Calculated properties

Crystal; Symmetry; Method; Computed band gap [eV]; observed
rock-salt titanium mononitride; Fm-3m; r2SCAN; 0.00; band gap 0 eV (rock-salt (B1), a metal, no gap)